Task: estimate the DFT-r2SCAN result for the (121) surface of AcInO3 (Pnma).
Answer: specific surface energy 1.15 J/m2

Task: estimate the r2SCAN+rVV10 result for a (041) slab of Pd₄PtIn₂Al (Pbam, #55).
Answer: specific surface energy 1.54 J/m2

Task: estimate the DFT-r2SCAN result for a (211) slab of Zr₆Al₂N (Fm3̄m, #225).
Answer: specific surface energy 1.84 J/m2

Task: estimate the DFT-r2SCAN result for a (001) slab of SrTiN₂ (P4/nmm, #129).
Answer: specific surface energy 0.75 J/m2

Task: estimate the DFT-PBEsol result for a (110) slab of cubic Laves phase HfW₂.
Answer: specific surface energy 3.36 J/m2

Q: What does r2SCAN+U give for a (211) slab of Cu₃Ge₂Ta₂O₁₂ (Pn3̄, #201) (remark: may be polar)?
A: The specific surface energy is 1.55 J/m2.

Q: What does DFT-r2SCAN give for a (0001) slab of Ni₂₆Rh₂Pd₆Pt₄₃Zn (P3, #143)?
A: The specific surface energy is 1.13 J/m2.

Task: estimate the r2SCAN+rVV10 result for the (110) surface of Ag2CdSnSe2S2 (Pc).
Answer: specific surface energy 0.38 J/m2

Task: estimate the DFT-r2SCAN result for a (101̄0) slab of Ba₂Pt₃Ag₈Cd₆ (R3̄m, #166).
Answer: specific surface energy 0.85 J/m2

Q: What does DFT-r2SCAN give for the (001) surface of K2Ti3O7 (P21/m)?
A: The specific surface energy is 0.31 J/m2.

Task: estimate the DFT-r2SCAN result for a (201) slab of Ba₂LuGaSnO₃ (P4/nmm, #129).
Answer: specific surface energy 0.73 J/m2

Q: What does DFT-r2SCAN give for a (101) slab of La₃NiBi (Pnma, #62) (no spin)?
A: The specific surface energy is 0.75 J/m2.